Calculated properties

At the WC level, the (100) surface of CsNaSb (space group I4/mmm) (10.9 Å film) shows a density of states within about 0.2 eV of the Fermi energy of 0.707 states/eV per atom.

At the r²SCAN level, a (11-20)-oriented rhombohedral La2 P1 Te1 surface (space group R3m, no. 160) (12.7 Å thin film) shows a density of states within about 0.2 eV of the Fermi energy of 0.517 states/eV per atom.